Simulation summary

- ScGa3N4 (P-6m2): PBE average volume per atom 11.9 Å3/atom
- KScSn2O6 (Amm2), on the lattice of KScTi2O6: PBEsol electron effective mass 0.30 mₑ
- 4H-silicon carbide, +3% biaxial strain in the (0001) plane: HSE06@PBE computed lowest direct band-gap energy E_dir 4.242 eV [experiment: unstrained SiC (3C, F-43m): smallest direct gap 6.0 eV (298 K)]
- Mn6ZnInC2 (P4/mmm): PBEsol net magnetization 0.99 μB/atom
- In4ScAlN6 (P3m1), at 5 GPa: PBEsol average volume per atom 14.0 Å3/atom
- Pb2HfTiO6 (Pmm2), +0.8% biaxial strain in the (001) plane: PBE longest center-to-vertex distance in the Pb coordination polyhedron 2.948 Å, (001) out-of-plane strain -1.224 %
- ZnGa2GeO6 (I4/m): HSE06@PBE (remark: doubtful: the gap is so narrow that the bands may be crossed or inverted) computed lowest direct band-gap energy E_dir 0.160 eV
- ScIn2AlO6 (R3), -1% uniaxial strain along [0001]: PBEsol strain energy 0.796 meV per atom, uniaxial stress σ (positive in tension) -1.972 GPa
- Hf2ZrTiO8 (I-42m): MACE-MPA-0+D3(BJ) (machine-learned potential) average volume per atom 11.0 Å3/atom
- TaNb5N6 (Cm): LDA computed lowest direct band-gap energy E_dir 0.656 eV
- ordered AlSe0.5S0.5 (P-6m2): PET-OMAD-S+D3(BJ) (machine-learned potential) min. optical phonon freq. at Γ (imag. as negative) -92.51 cm⁻¹
- InAlPAs (P3m1): LDA min. optical phonon freq. at Γ (imag. as negative) 59.90 cm⁻¹
- fluorite-type PtAl2 (Fm-3m): LDA (VWN) electronic density of states near the Fermi level (within about 0.2 eV) 0.392 states/eV per atom, mean Fermi velocity ⟨vF⟩ 9.961 10⁵ m/s
- CSi3 (P-4m2): GFN1-xTB (tight binding) Voigt–Reuss–Hill shear modulus 67.27 GPa, Young's modulus (Voigt–Reuss–Hill average) 171.9 GPa, C11 221.1 GPa, C12 73.86 GPa, C13 94.67 GPa, C33 192.3 GPa
- SnReSe4 (P2/m): rev-vdW-DF2 electronic density of states near the Fermi level (within about 0.2 eV) 0.670 states/eV per atom, near-EF spin polarization 16.96 %, largest atomic spin magnetic moment 0.730 μB
- HfNiGe (F-43m), +2% biaxial strain in the (001) plane, other dimensions held: PBE (remark: without LO-TO splitting) highest Γ-point phonon frequency 224 cm⁻¹
- ordered Sn0.375Si0.625 (Pm): LAK (remark: doubtful: it includes the strain energy of another functional's geometry) formation energy 0.17 eV atom⁻¹
- HfNbCN (P4/mmm): PBEsol formation energy -1.28 eV atom⁻¹
- Na2CaH2Cl2 (P4/mmm): LDA electron effective mass 0.54 mₑ
- BaTi2SnS6 (P4/mmm), at 2 GPa: PBE unit-cell edge length a 4.763 Å, unit cell dimension c 9.450 Å, density 4.214 g/cm^3, mean nearest-neighbour (NN) spacing 2.559 Å, minimum first-shell distance around S 2.337 Å, longest center-to-vertex distance in the S coordination polyhedron 2.387 Å
- HfMoCN (R3m): MACE-MPA-0 (machine-learned potential) incompressibility 242 GPa
- ordered Sn0.5Ge0.25Si0.25 (Pmm2), +2% biaxial strain in the (001) plane, other dimensions held: PET-OMat-S (machine-learned potential) min. optical phonon freq. at Γ (imag. as negative) 62.32 cm⁻¹
- Heusler ScNi2In: PBE C44 71.02 GPa, free-carrier plasma energy averaged over all directions 5.197 eV, orientation-averaged ρλ product 9.381 10⁻¹⁶ Ω m², Hill-averaged Poisson ratio 0.308, speed of sound (longitudinal, polycrystalline) 5.044 km/s, transverse wave speed cT in a polycrystalline solid 2.658 km/s
- NiPb3P4 (I-42m), at 4 GPa: LDA average volume per atom 22.3 Å3/atom